DFT results

With HSE03, we obtain for the niobium vanadium oxide Nb3VO10 in #1 a ΔH_mix relative to V2O5 (Cc) and Nb2O5 (Cc) of -13.18 meV atom⁻¹.